First-principles data

With r²SCAN, we obtain for Sr8CuAu2 intermetallic in C2/m a nearest neighbours (Sr–Cu) of 3.01 Å and a nearest neighbours (Sr–Au) of 3.16 Å.

With r²SCAN, we obtain for CaLaNi intermetallic in Cmcm a nearest neighbours (Ni–Ni) of 2.65 Å, a nearest neighbours (La–Ni) of 2.91 Å and a nearest neighbours (Ca–Ni) of 3.34 Å.

With r²SCAN, we obtain for YIr5Si2 in Immm a nearest neighbours (Ir–Si) of 2.31 Å and a nearest neighbours (Y–Si) of 3.11 Å.

With r²SCAN, we obtain for Y7Pd2S2 (yttrium palladium sulfide) in Imm2 a nearest neighbours (Y–Pd) of 2.83 Å and a nearest neighbours (Y–S) of 2.87 Å.